First-principles data

HSE06 on r2SCAN geometries run on amorphous In-Zn oxide (In:Zn = 5:1), In atom (bonded to 6 O at 2.05 to 2.34 Å), defect-free, quenched sample 5 (remark: such values missed their lab check, which had only other elements; a learned potential made the glass) finished: ¹¹⁵In NMR quadrupolar coupling parameter C_Q = 282 MHz